Calculated properties

Sr2CrTaO6 (I4/m) was studied in DFT-PBEsol (remark: not the ground state), where its elastic constant C11 equals 302.9 GPa, its elastic constant C12 equals 113.2 GPa, its elastic constant C13 equals 109.8 GPa, its elastic constant C33 equals 356.3 GPa, its elastic constant C44 equals -39.74 GPa and its largest spin moment on one atom equals 2.383 μB.
Cu3CdPd2 (No. 123) was studied in DFT-PBEsol (remark: doubtful: the cell is unstable against strain in DFT), where its elastic constant C11 equals 147.6 GPa, its elastic constant C12 equals 165.6 GPa, its elastic constant C13 equals 134.9 GPa, its elastic constant C33 equals 204.4 GPa and its elastic constant C44 equals 83.54 GPa.
PtZnLa2O6 (No. 148) was studied in MACE-MPA-0 (machine-learned potential), where its elastic constant C11 equals 149.2 GPa, its elastic constant C12 equals 210.5 GPa, its elastic constant C13 equals 103.8 GPa, its elastic constant C33 equals 194.9 GPa and its elastic constant C44 equals 32.61 GPa.
Within SevenNet-0 (machine-learned potential), Ga2CaSiP4 (No. 121) is found to have an elastic constant C11 of 94.62 GPa, an elastic constant C12 of 56.64 GPa, an elastic constant C13 of 52.43 GPa, an elastic constant C33 of 48.24 GPa, an elastic constant C44 of 24.01 GPa and a highest zone-centre vibration of the computed cell of 436.8 cm⁻¹.
SnAuPd (No. 216) was studied in DFT-PBEsol (remark: doubtful: the cell is unstable against strain in DFT), where its elastic constant C11 equals 104.2 GPa, its elastic constant C12 equals 122.9 GPa and its elastic constant C44 equals -16.83 GPa.
Sc4Mo4Sn3Ge (I4mm) was studied in PET-OMat-S (machine-learned potential), where its elastic constant C11 equals 182.5 GPa, its elastic constant C12 equals 14.06 GPa, its elastic constant C13 equals 86.38 GPa, its elastic constant C33 equals 183.2 GPa and its elastic constant C44 equals 37.71 GPa.
K2SCl4I2 (No. 87) was studied in PET-OMAD-S (machine-learned potential), where its elastic constant C11 equals 21.74 GPa, its elastic constant C12 equals 3.01 GPa, its elastic constant C13 equals 9.30 GPa, its elastic constant C33 equals 18.28 GPa, its elastic constant C44 equals -11.34 GPa and its highest zone-centre vibration of the computed cell equals 321.8 cm⁻¹.
Pd3CuGa2 (P4/mmm) was studied in MACE-MPA-0 (machine-learned potential) (remark: doubtful: the cell is unstable against strain in DFT), where its elastic constant C11 equals 133.9 GPa, its elastic constant C12 equals 153.2 GPa, its elastic constant C13 equals 116.7 GPa, its elastic constant C33 equals 198.1 GPa and its elastic constant C44 equals 44.97 GPa.
Within PET-OMAD-S (machine-learned potential), AgAlSe2 (P42/m) is found to have an elastic constant C11 of 17.93 GPa, an elastic constant C12 of 4.99 GPa, an elastic constant C13 of 4.61 GPa, an elastic constant C33 of 43.95 GPa and an elastic constant C44 of 0.22 GPa.
Within BEEF-vdW, K2NaP (No. 225) is found to have an elastic constant C11 of 13.58 GPa, an elastic constant C12 of 16.55 GPa and an elastic constant C44 of 17.08 GPa.
Within PET-OMAD-S (machine-learned potential), Cd4AuZr (No. 191) is found to have an elastic constant C11 of 149.6 GPa, an elastic constant C12 of 82.13 GPa, an elastic constant C13 of 52.56 GPa, an elastic constant C33 of 159.1 GPa and an elastic constant C44 of -9.75 GPa.
Within SevenNet-l3i5 (machine-learned potential), BiEr2S2 (No. 139) (remark: doubtful: it relaxed to a cell whose proportions differ from the given one's by over 8%) is found to have an elastic constant C11 of 50.20 GPa, an elastic constant C12 of 60.50 GPa, an elastic constant C13 of 26.06 GPa, an elastic constant C33 of 117.8 GPa and an elastic constant C44 of 2.10 GPa.
Al2Zn4TiSc (No. 123) was studied in PET-OMat-S (machine-learned potential), where its elastic constant C11 equals 123.7 GPa, its elastic constant C12 equals 40.48 GPa, its elastic constant C13 equals 77.61 GPa, its elastic constant C33 equals 98.76 GPa and its elastic constant C44 equals 49.47 GPa.
Within Hartree-Fock, SnCdZnMgSe4 (No. 82) (remark: doubtful: the cell is unstable against strain in DFT) is found to have an elastic constant C11 of 55.92 GPa, an elastic constant C12 of 37.12 GPa, an elastic constant C13 of 38.44 GPa, an elastic constant C33 of 58.92 GPa and an elastic constant C44 of -59.12 GPa.
Sr4K (No. 166) was studied in PET-OMAD-S (machine-learned potential), where its elastic constant C11 equals 19.76 GPa, its elastic constant C12 equals 6.71 GPa, its elastic constant C13 equals 3.14 GPa, its elastic constant C33 equals 22.58 GPa and its elastic constant C44 equals 3.37 GPa.
SnCuAuMg (No. 216) was studied in HSE03 (remark: doubtful: the cell is unstable against strain in DFT), where its elastic constant C11 equals 67.99 GPa, its elastic constant C12 equals 87.25 GPa and its elastic constant C44 equals 12.59 GPa.